Simulation summary

With HSE06, we obtain for Sc2Se3 (R-3m) a calculated Eg^dir of 2.80 eV. As measured, Sc2Se3 (Fddd) has a band gap of 2.13 eV.

With HSE06, we obtain for HfOS (P2_13) a calculated Eg^dir of 4.78 eV and a calculated electronic band gap Eg with SOC included of 3.88 eV.

Calculations on SnAs2 (Pbam) with HSE06 yield a calculated Eg^dir of 0.89 eV.

With r²SCANh, we obtain for Nb3NaO5F6 (C2/c) a calculated Eg^dir of 4.74 eV and a D_calc of 3.62 g cm⁻³.

Calculations on LaTa3O9 (Pnma) with HSE06 yield a calculated Eg^dir of 4.34 eV and a calculated electronic band gap Eg with SOC included of 4.31 eV. As measured, LaTa3O9 (perovskite) has a band gap of 3.87 eV.

Calculations on AlGaCdSiAs4 (P-42_1m) with r²SCANh yield a calculated Eg^dir of 1.81 eV, a calculated electronic band gap Eg with SOC included of 1.73 eV, a D_calc of 4.80 g cm⁻³ and a ΔE vs. competing phases of 9 meV per atom.

With HSE06, we obtain for CuGe2P3 (Imm2) a calculated Eg^dir of 0.58 eV, a D_calc of 4.34 g cm⁻³ and a ΔE vs. competing phases of 8 meV per atom. As measured, CuGe2P3 (E1, F-43m) has an optical gap of 0.9 eV (powder, 300 K, diffuse reflection). As measured, CuGe2P3 (phase not stated) has a density of 4.318 g/cm³.